Q: What does AMSET without the carriers' screening of phonons (r2SCAN's bands fitted to HSE06's, with spin-orbit coupling) give for Cu₂HgSiSeS₃ [Cm]?
A: The electron mobility at 600 K (AMSET) is 81 cm²/Vs, the peak n-type thermoelectric power factor S²σ at 600 K from AMSET is 4.6 μW/(cm K²), the n-type Seebeck coefficient S (10¹⁹ cm⁻³, 600 K, AMSET) is -198 uV/K, the ZT at optimal n-type doping (T = 600 K, assumed κ_L) is 0.23, the electron mobility μ_e at 600 K along the second-highest-mobility axis (AMSET) is 80 cm²/Vs and the polar optical phonon scattering rate of electrons in the pure crystal at 600 K is 90.6 per ps.

Task: estimate the AMSET without the carriers' screening of phonons (r2SCAN's bands fitted to HSE06's, with spin-orbit coupling) result for Na3Sb [P63/mmc].
Answer: electron mobility at 600 K (AMSET) 114 cm²/Vs, peak n-type thermoelectric power factor S²σ at 600 K from AMSET 3.2 μW/(cm K²), n-type Seebeck coefficient S (10¹⁹ cm⁻³, 600 K, AMSET) -147 uV/K, ZT at optimal n-type doping (T = 600 K, assumed κ_L) 0.16, electron mobility μ_e at 600 K along the second-highest-mobility axis (AMSET) 108 cm²/Vs and polar optical phonon scattering rate of electrons in the pure crystal at 600 K 108.1 per ps

Task: estimate the AMSET without the carriers' screening of phonons (r2SCAN's bands fitted to HSE06's, with spin-orbit coupling) result for Na2ZnS2 [Ibam].
Answer: electron mobility at 600 K (AMSET) 20 cm²/Vs, peak n-type thermoelectric power factor S²σ at 600 K from AMSET 1.8 μW/(cm K²), n-type Seebeck coefficient S (10¹⁹ cm⁻³, 600 K, AMSET) -222 uV/K, ZT at optimal n-type doping (T = 600 K, assumed κ_L) 0.09, electron mobility μ_e at 600 K along the second-highest-mobility axis (AMSET) 20 cm²/Vs and polar optical phonon scattering rate of electrons in the pure crystal at 600 K 313.7 per ps

Q: What does AMSET without the carriers' screening of phonons (r2SCAN's bands fitted to HSE06's, with spin-orbit coupling) give for Bi₂SeS₂ [R3̄m]?
A: The electron mobility at 600 K (AMSET) is 53 cm²/Vs, the peak n-type thermoelectric power factor S²σ at 600 K from AMSET is 4.5 μW/(cm K²), the n-type Seebeck coefficient S (10¹⁹ cm⁻³, 600 K, AMSET) is -225 uV/K, the ZT at optimal n-type doping (T = 600 K, assumed κ_L) is 0.23, the electron mobility μ_e at 600 K along the second-highest-mobility axis (AMSET) is 76 cm²/Vs and the polar optical phonon scattering rate of electrons in the pure crystal at 600 K is 131.4 per ps.

Q: What does AMSET without the carriers' screening of phonons (r2SCAN's bands fitted to HSE06's, with spin-orbit coupling) give for Rb₂Te₃ [Pnma] (temperature: 600, bands: hse06, carriers: electrons, doping: 19)?
A: The electron mobility at 600 K (AMSET) is 10 cm²/Vs, the electron mobility μ_e at 600 K along the second-highest-mobility axis (AMSET) is 5 cm²/Vs, the relative contribution of polar optical phonons to electron scattering in the pure crystal at 600 K is 86 %, the polar optical phonon scattering rate of electrons in the pure crystal at 600 K is 341.0 per ps, the electron mobility at n = 10¹⁹ cm⁻³ and 600 K (AMSET) is 9 cm²/Vs and the electron conductivity σ_n at 600 K (10¹⁹ electrons/cm³, AMSET) is 15 S/cm.

Task: estimate the AMSET without the carriers' screening of phonons (r2SCAN's bands fitted to HSE06's, with spin-orbit coupling) result for Ag₂CdGeS₄ [Pna2₁].
Answer: electron mobility at 600 K (AMSET) 81 cm²/Vs, peak n-type thermoelectric power factor S²σ at 600 K from AMSET 3.9 μW/(cm K²), n-type Seebeck coefficient S (10¹⁹ cm⁻³, 600 K, AMSET) -191 uV/K, ZT at optimal n-type doping (T = 600 K, assumed κ_L) 0.20, electron mobility μ_e at 600 K along the second-highest-mobility axis (AMSET) 80 cm²/Vs and polar optical phonon scattering rate of electrons in the pure crystal at 600 K 94.5 per ps

Q: What does AMSET without the carriers' screening of phonons (r2SCAN's bands fitted to HSE06's, with spin-orbit coupling) give for CaCu2S2 [P-3m1]?
A: The electron mobility at 600 K (AMSET) is 74 cm²/Vs, the peak n-type thermoelectric power factor S²σ at 600 K from AMSET is 4.5 μW/(cm K²), the n-type Seebeck coefficient S (10¹⁹ cm⁻³, 600 K, AMSET) is -207 uV/K, the ZT at optimal n-type doping (T = 600 K, assumed κ_L) is 0.22, the electron mobility μ_e at 600 K along the second-highest-mobility axis (AMSET) is 68 cm²/Vs and the polar optical phonon scattering rate of electrons in the pure crystal at 600 K is 87.8 per ps.

Task: estimate the AMSET without the carriers' screening of phonons (r2SCAN's bands fitted to HSE06's, with spin-orbit coupling) result for Te₂O₅ [P2₁].
Answer: electron mobility at 600 K (AMSET) 4 cm²/Vs, peak n-type thermoelectric power factor S²σ at 600 K from AMSET 1.8 μW/(cm K²), n-type Seebeck coefficient S (10¹⁹ cm⁻³, 600 K, AMSET) -368 uV/K, ZT at optimal n-type doping (T = 600 K, assumed κ_L) 0.10, electron mobility μ_e at 600 K along the second-highest-mobility axis (AMSET) 2 cm²/Vs and polar optical phonon scattering rate of electrons in the pure crystal at 600 K 398.4 per ps

Q: What does AMSET without the carriers' screening of phonons (r2SCAN's bands fitted to HSE06's, with spin-orbit coupling) give for AlSe [P6₃/mmc]?
A: The electron mobility at 600 K (AMSET) is 46 cm²/Vs, the peak n-type thermoelectric power factor S²σ at 600 K from AMSET is 21.5 μW/(cm K²), the n-type Seebeck coefficient S (10¹⁹ cm⁻³, 600 K, AMSET) is -402 uV/K, the ZT at optimal n-type doping (T = 600 K, assumed κ_L) is 0.82, the electron mobility μ_e at 600 K along the second-highest-mobility axis (AMSET) is 46 cm²/Vs and the polar optical phonon scattering rate of electrons in the pure crystal at 600 K is 74.8 per ps.

Q: What does AMSET without the carriers' screening of phonons (r2SCAN's bands fitted to HSE06's, with spin-orbit coupling) give for AgCd₂AlS₄ [I4̄2m]?
A: The electron mobility at 600 K (AMSET) is 61 cm²/Vs, the peak n-type thermoelectric power factor S²σ at 600 K from AMSET is 3.4 μW/(cm K²), the n-type Seebeck coefficient S (10¹⁹ cm⁻³, 600 K, AMSET) is -198 uV/K, the ZT at optimal n-type doping (T = 600 K, assumed κ_L) is 0.17, the electron mobility μ_e at 600 K along the second-highest-mobility axis (AMSET) is 59 cm²/Vs and the polar optical phonon scattering rate of electrons in the pure crystal at 600 K is 116.9 per ps.

Q: What does AMSET without the carriers' screening of phonons (r2SCAN's bands fitted to HSE06's, with spin-orbit coupling) give for Zn5Te4S [Imm2]?
A: The electron mobility at 600 K (AMSET) is 152 cm²/Vs, the peak n-type thermoelectric power factor S²σ at 600 K from AMSET is 4.7 μW/(cm K²), the n-type Seebeck coefficient S (10¹⁹ cm⁻³, 600 K, AMSET) is -165 uV/K, the ZT at optimal n-type doping (T = 600 K, assumed κ_L) is 0.24, the electron mobility μ_e at 600 K along the second-highest-mobility axis (AMSET) is 155 cm²/Vs and the polar optical phonon scattering rate of electrons in the pure crystal at 600 K is 62.2 per ps.

Q: What does AMSET without the carriers' screening of phonons (r2SCAN's bands fitted to HSE06's, with spin-orbit coupling) give for Na₂AuP [Cmcm]?
A: The electron mobility at 600 K (AMSET) is 84 cm²/Vs, the peak n-type thermoelectric power factor S²σ at 600 K from AMSET is 14.6 μW/(cm K²), the n-type Seebeck coefficient S (10¹⁹ cm⁻³, 600 K, AMSET) is -275 uV/K, the ZT at optimal n-type doping (T = 600 K, assumed κ_L) is 0.55, the electron mobility μ_e at 600 K along the second-highest-mobility axis (AMSET) is 28 cm²/Vs and the polar optical phonon scattering rate of electrons in the pure crystal at 600 K is 100.3 per ps.

Task: estimate the AMSET, without screening, in r2SCAN with spin-orbit coupling result for chalcopyrite CuAlS₂ (temperature: 600, carriers: electrons, doping: 19).
Answer: electron mobility at 600 K (AMSET) 56 cm²/Vs, n-type Seebeck coefficient S (10¹⁹ cm⁻³, 600 K, AMSET) -357 uV/K and peak n-type thermoelectric power factor S²σ at 600 K from AMSET 22.3 μW/(cm K²)

Task: estimate the AMSET without the carriers' screening of phonons (r2SCAN's bands fitted to HSE06's, with spin-orbit coupling) result for SrP [P6̄2m].
Answer: electron mobility at 600 K (AMSET) 34 cm²/Vs, peak n-type thermoelectric power factor S²σ at 600 K from AMSET 6.2 μW/(cm K²), n-type Seebeck coefficient S (10¹⁹ cm⁻³, 600 K, AMSET) -285 uV/K, ZT at optimal n-type doping (T = 600 K, assumed κ_L) 0.27, electron mobility μ_e at 600 K along the second-highest-mobility axis (AMSET) 9 cm²/Vs and polar optical phonon scattering rate of electrons in the pure crystal at 600 K 141.5 per ps

Task: estimate the AMSET without the carriers' screening of phonons (r2SCAN's bands fitted to HSE06's, with spin-orbit coupling) result for wurtz-stannite Cu₂MgSiS₄.
Answer: electron mobility at 600 K (AMSET) 68 cm²/Vs, peak n-type thermoelectric power factor S²σ at 600 K from AMSET 6.6 μW/(cm K²), n-type Seebeck coefficient S (10¹⁹ cm⁻³, 600 K, AMSET) -254 uV/K, ZT at optimal n-type doping (T = 600 K, assumed κ_L) 0.27, electron mobility μ_e at 600 K along the second-highest-mobility axis (AMSET) 70 cm²/Vs and polar optical phonon scattering rate of electrons in the pure crystal at 600 K 66.3 per ps

Task: estimate the AMSET without the carriers' screening of phonons (r2SCAN's bands fitted to HSE06's, with spin-orbit coupling) result for Ag₂MgSiTe₄ [I4̄2m].
Answer: electron mobility at 600 K (AMSET) 141 cm²/Vs, peak n-type thermoelectric power factor S²σ at 600 K from AMSET 7.3 μW/(cm K²), n-type Seebeck coefficient S (10¹⁹ cm⁻³, 600 K, AMSET) -215 uV/K, ZT at optimal n-type doping (T = 600 K, assumed κ_L) 0.33, electron mobility μ_e at 600 K along the second-highest-mobility axis (AMSET) 144 cm²/Vs and polar optical phonon scattering rate of electrons in the pure crystal at 600 K 48.0 per ps

Task: estimate the AMSET without the carriers' screening of phonons (r2SCAN's bands fitted to HSE06's, with spin-orbit coupling) result for KAgZrTe₃ [P2₁/m].
Answer: electron mobility at 600 K (AMSET) 14 cm²/Vs, peak n-type thermoelectric power factor S²σ at 600 K from AMSET 4.7 μW/(cm K²), n-type Seebeck coefficient S (10¹⁹ cm⁻³, 600 K, AMSET) -340 uV/K, ZT at optimal n-type doping (T = 600 K, assumed κ_L) 0.24, electron mobility μ_e at 600 K along the second-highest-mobility axis (AMSET) 11 cm²/Vs and polar optical phonon scattering rate of electrons in the pure crystal at 600 K 201.7 per ps

Task: estimate the AMSET without the carriers' screening of phonons (r2SCAN's bands fitted to HSE06's, with spin-orbit coupling) result for I-Cu₂WSe₄.
Answer: electron mobility at 600 K (AMSET) 11 cm²/Vs, peak n-type thermoelectric power factor S²σ at 600 K from AMSET 14.7 μW/(cm K²), n-type Seebeck coefficient S (10¹⁹ cm⁻³, 600 K, AMSET) -559 uV/K, ZT at optimal n-type doping (T = 600 K, assumed κ_L) 0.63, electron mobility μ_e at 600 K along the second-highest-mobility axis (AMSET) 11 cm²/Vs and polar optical phonon scattering rate of electrons in the pure crystal at 600 K 41.4 per ps

Q: What does AMSET without the carriers' screening of phonons (r2SCAN's bands fitted to HSE06's, with spin-orbit coupling) give for Mg₂ZnSe₂S [Cmc2₁]?
A: The electron mobility at 600 K (AMSET) is 62 cm²/Vs, the peak n-type thermoelectric power factor S²σ at 600 K from AMSET is 3.2 μW/(cm K²), the n-type Seebeck coefficient S (10¹⁹ cm⁻³, 600 K, AMSET) is -194 uV/K, the ZT at optimal n-type doping (T = 600 K, assumed κ_L) is 0.16, the electron mobility μ_e at 600 K along the second-highest-mobility axis (AMSET) is 61 cm²/Vs and the polar optical phonon scattering rate of electrons in the pure crystal at 600 K is 121.1 per ps.

Q: What does AMSET without the carriers' screening of phonons (r2SCAN's bands fitted to HSE06's, with spin-orbit coupling) give for Bi2SnS4 [R-3m]?
A: The electron mobility at 600 K (AMSET) is 40 cm²/Vs, the peak n-type thermoelectric power factor S²σ at 600 K from AMSET is 2.8 μW/(cm K²), the n-type Seebeck coefficient S (10¹⁹ cm⁻³, 600 K, AMSET) is -213 uV/K, the ZT at optimal n-type doping (T = 600 K, assumed κ_L) is 0.15, the electron mobility μ_e at 600 K along the second-highest-mobility axis (AMSET) is 53 cm²/Vs and the polar optical phonon scattering rate of electrons in the pure crystal at 600 K is 135.5 per ps.

Task: estimate the AMSET without the carriers' screening of phonons (r2SCAN's bands fitted to HSE06's, with spin-orbit coupling) result for MgZn₄Se₅ [I4̄] (temperature: 600, bands: hse06, carriers: electrons, doping: 19).
Answer: electron mobility at 600 K (AMSET) 118 cm²/Vs, electron mobility μ_e at 600 K along the second-highest-mobility axis (AMSET) 119 cm²/Vs, relative contribution of polar optical phonons to electron scattering in the pure crystal at 600 K 97 %, polar optical phonon scattering rate of electrons in the pure crystal at 600 K 87.9 per ps, electron mobility at n = 10¹⁹ cm⁻³ and 600 K (AMSET) 89 cm²/Vs and electron conductivity σ_n at 600 K (10¹⁹ electrons/cm³, AMSET) 143 S/cm

Task: estimate the AMSET without the carriers' screening of phonons (r2SCAN's bands fitted to HSE06's, with spin-orbit coupling) result for RbMoSbO₆ [Ima2].
Answer: electron mobility at 600 K (AMSET) 0.0 cm²/Vs, peak n-type thermoelectric power factor S²σ at 600 K from AMSET 0.9 μW/(cm K²), n-type Seebeck coefficient S (10¹⁹ cm⁻³, 600 K, AMSET) -561 uV/K, ZT at optimal n-type doping (T = 600 K, assumed κ_L) 0.05, electron mobility μ_e at 600 K along the second-highest-mobility axis (AMSET) 0.0 cm²/Vs and polar optical phonon scattering rate of electrons in the pure crystal at 600 K 1051.7 per ps

Task: estimate the AMSET without the carriers' screening of phonons (r2SCAN's bands fitted to HSE06's, with spin-orbit coupling) result for Mg₅SeS₄ [I4/mmm].
Answer: electron mobility at 600 K (AMSET) 21 cm²/Vs, peak n-type thermoelectric power factor S²σ at 600 K from AMSET 6.0 μW/(cm K²), n-type Seebeck coefficient S (10¹⁹ cm⁻³, 600 K, AMSET) -316 uV/K, ZT at optimal n-type doping (T = 600 K, assumed κ_L) 0.26, electron mobility μ_e at 600 K along the second-highest-mobility axis (AMSET) 22 cm²/Vs and polar optical phonon scattering rate of electrons in the pure crystal at 600 K 228.9 per ps

Task: estimate the AMSET without the carriers' screening of phonons (r2SCAN's bands fitted to HSE06's, with spin-orbit coupling) result for zinc-blende BePo [F4̄3m].
Answer: electron mobility at 600 K (AMSET) 151 cm²/Vs, peak n-type thermoelectric power factor S²σ at 600 K from AMSET 36.7 μW/(cm K²), n-type Seebeck coefficient S (10¹⁹ cm⁻³, 600 K, AMSET) -374 uV/K, ZT at optimal n-type doping (T = 600 K, assumed κ_L) 1.21, electron mobility μ_e at 600 K along the second-highest-mobility axis (AMSET) 151 cm²/Vs and polar optical phonon scattering rate of electrons in the pure crystal at 600 K 23.1 per ps

Task: estimate the AMSET without the carriers' screening of phonons (r2SCAN's bands fitted to HSE06's, with spin-orbit coupling) result for Ag₂In₂Te₃S [C2] (temperature: 600, bands: hse06, carriers: electrons, doping: 19).
Answer: electron mobility at 600 K (AMSET) 300 cm²/Vs, electron mobility μ_e at 600 K along the second-highest-mobility axis (AMSET) 287 cm²/Vs, relative contribution of polar optical phonons to electron scattering in the pure crystal at 600 K 94 %, polar optical phonon scattering rate of electrons in the pure crystal at 600 K 42.9 per ps, electron mobility at n = 10¹⁹ cm⁻³ and 600 K (AMSET) 193 cm²/Vs and electron conductivity σ_n at 600 K (10¹⁹ electrons/cm³, AMSET) 309 S/cm

Q: What does AMSET without the carriers' screening of phonons (r2SCAN's bands fitted to HSE06's, with spin-orbit coupling) give for AgHg₂AlTe₄ [I4̄2m]?
A: The electron mobility at 600 K (AMSET) is 267 cm²/Vs, the peak n-type thermoelectric power factor S²σ at 600 K from AMSET is 3.6 μW/(cm K²), the n-type Seebeck coefficient S (10¹⁹ cm⁻³, 600 K, AMSET) is -107 uV/K, the ZT at optimal n-type doping (T = 600 K, assumed κ_L) is 0.18, the electron mobility μ_e at 600 K along the second-highest-mobility axis (AMSET) is 272 cm²/Vs and the polar optical phonon scattering rate of electrons in the pure crystal at 600 K is 68.2 per ps.

Q: What does AMSET without the carriers' screening of phonons (r2SCAN's bands fitted to HSE06's, with spin-orbit coupling) give for In₄Se₃ [Pnnm]?
A: The electron mobility at 600 K (AMSET) is 111 cm²/Vs, the peak n-type thermoelectric power factor S²σ at 600 K from AMSET is 8.9 μW/(cm K²), the n-type Seebeck coefficient S (10¹⁹ cm⁻³, 600 K, AMSET) is -195 uV/K, the ZT at optimal n-type doping (T = 600 K, assumed κ_L) is 0.31, the electron mobility μ_e at 600 K along the second-highest-mobility axis (AMSET) is 105 cm²/Vs and the polar optical phonon scattering rate of electrons in the pure crystal at 600 K is 89.5 per ps.

Q: What does AMSET without the carriers' screening of phonons (r2SCAN's bands fitted to HSE06's, with spin-orbit coupling) give for InGa3Te4 [P63mc]?
A: The electron mobility at 600 K (AMSET) is 109 cm²/Vs, the peak n-type thermoelectric power factor S²σ at 600 K from AMSET is 21.3 μW/(cm K²), the n-type Seebeck coefficient S (10¹⁹ cm⁻³, 600 K, AMSET) is -329 uV/K, the ZT at optimal n-type doping (T = 600 K, assumed κ_L) is 0.82, the electron mobility μ_e at 600 K along the second-highest-mobility axis (AMSET) is 122 cm²/Vs and the polar optical phonon scattering rate of electrons in the pure crystal at 600 K is 45.2 per ps.

Q: What does AMSET without the carriers' screening of phonons (r2SCAN's bands fitted to HSE06's, with spin-orbit coupling) give for 3R-ZnIn₂S₄?
A: The electron mobility at 600 K (AMSET) is 62 cm²/Vs, the peak n-type thermoelectric power factor S²σ at 600 K from AMSET is 3.1 μW/(cm K²), the n-type Seebeck coefficient S (10¹⁹ cm⁻³, 600 K, AMSET) is -189 uV/K, the ZT at optimal n-type doping (T = 600 K, assumed κ_L) is 0.16, the electron mobility μ_e at 600 K along the second-highest-mobility axis (AMSET) is 62 cm²/Vs and the polar optical phonon scattering rate of electrons in the pure crystal at 600 K is 118.4 per ps.

Q: What does AMSET without the carriers' screening of phonons (r2SCAN's bands fitted to HSE06's, with spin-orbit coupling) give for AsS₂ [P2₁]?
A: The electron mobility at 600 K (AMSET) is 14 cm²/Vs, the peak n-type thermoelectric power factor S²σ at 600 K from AMSET is 9.9 μW/(cm K²), the n-type Seebeck coefficient S (10¹⁹ cm⁻³, 600 K, AMSET) is -396 uV/K, the ZT at optimal n-type doping (T = 600 K, assumed κ_L) is 0.37, the electron mobility μ_e at 600 K along the second-highest-mobility axis (AMSET) is 5 cm²/Vs and the polar optical phonon scattering rate of electrons in the pure crystal at 600 K is 149.5 per ps.

Task: estimate the AMSET without the carriers' screening of phonons (r2SCAN's bands fitted to HSE06's, with spin-orbit coupling) result for Ag₂CdSnS₄ [Pmn2₁].
Answer: electron mobility at 600 K (AMSET) 99 cm²/Vs, peak n-type thermoelectric power factor S²σ at 600 K from AMSET 4.1 μW/(cm K²), n-type Seebeck coefficient S (10¹⁹ cm⁻³, 600 K, AMSET) -181 uV/K, ZT at optimal n-type doping (T = 600 K, assumed κ_L) 0.21, electron mobility μ_e at 600 K along the second-highest-mobility axis (AMSET) 98 cm²/Vs and polar optical phonon scattering rate of electrons in the pure crystal at 600 K 83.4 per ps

Q: What does AMSET without the carriers' screening of phonons (r2SCAN's bands fitted to HSE06's, with spin-orbit coupling) give for PS2 [P21]?
A: The electron mobility at 600 K (AMSET) is 11 cm²/Vs, the peak n-type thermoelectric power factor S²σ at 600 K from AMSET is 9.2 μW/(cm K²), the n-type Seebeck coefficient S (10¹⁹ cm⁻³, 600 K, AMSET) is -452 uV/K, the ZT at optimal n-type doping (T = 600 K, assumed κ_L) is 0.41, the electron mobility μ_e at 600 K along the second-highest-mobility axis (AMSET) is 5 cm²/Vs and the polar optical phonon scattering rate of electrons in the pure crystal at 600 K is 124.2 per ps.